The etch step H2O2(g) → H2O (near the surface, with no covalent bond to it) + O (on its neighbour Si and the site's own Si), with the surface's Si-Si (the named bond) parted (the first reaction of H2O2 near the Si-Si back bond of (*Si)3SiF) on Si(111) with one H on each top Si atom (lateral cell area of 1.15 nm²) was studied in r2SCAN+rVV10 (remark: not checked against measurements), where its adsorption energy before reaction (negative if bound) equals -0.29 eV and its reaction energy (from the separated reactants to the product) equals -4.92 eV.

Within r2SCAN+rVV10, the reaction GeH4(g) → GeH3* + H* (dissociative adsorption; GeH3 goes to the Ge atom and H to the Si atom) at neighbouring atoms of two dimers in one row (bare Si and bare Ge) on unpassivated, adsorbate-free Si(001) surface, 2×1 (2.36 nm² slab cell) (remark: not checked against measurements) is found to have an adsorption energy before reaction (negative if bound) of -0.46 eV.

The reaction O-SiPh(OMe)2* + H2O → O-SiPh(OH)(OMe)* + MeOH (co-reactant's ligand exchange; following O-H* + SiPh(OMe)3 → O-SiPh(OMe)2* + MeOH; the grafted Si is bonded to one O of the surface) on amorphous SiO2 with 4.1 OH per nm² (1.45 nm² cell) was studied in ωB97M-V//r2SCAN+rVV10 (remark: not checked against measurements; one patch of a glass that a learned potential made), where its adsorption energy before reaction (negative if bound) equals -0.58 eV, its reaction energy (from the separated reactants to the separated products) equals 0.17 eV, its reaction energy (from the separated reactants to the separated products, at the best site found) equals 0.09 eV, its reaction energy (from the separated reactants to the adsorbed products, before desorption) equals -0.17 eV and its desorption energy of the gaseous product equals 0.34 eV.